Q: What does r²SCAN on r²SCAN+rVV10 geometries give for a Pca2_1 Hf0.5Zr0.5O2 (001) slab in vacuum (6 cation layers) (c-axis polar, Hf and Zr planes alternating, (1×2) cell, 2 OH⁻ adsorbed at the positive polar face and 2 H⁺ at the negative polar face, 2 Sm substituted for Hf and 1 O vacancy in each 53 Å² cell, dopants in the first cation layer of the negative polar face) (remark: not checked against measurements; includes a lasting rearrangement of the host)?
A: The solution energy (taking up bixbyite Sm2O3 and giving off monoclinic HfO2) is -0.485 eV per Sm.